DFT results

MgPt7In2P2 (I4/mmm) by r²SCAN -> number of 5d electrons per platinum atom in filled states 8.9, Pt 5d-band center vs. E_F (occupied states) -3.44 eV, number of 5s electrons per indium atom in filled states 1.3, In 5s-band center vs. E_F (occupied states) -5.33 eV, number of 5p electrons per indium atom in filled states 1.8, In 5p-band center vs. E_F (occupied states) -3.41 eV
HfZr3Se6 (C2/m) by r²SCAN -> intensity reflection coefficient at 450 nm 25 %, intensity reflection coefficient at 550 nm 21 %, intensity reflection coefficient at 633 nm 31 %, intensity reflection coefficient at 650 nm 34 %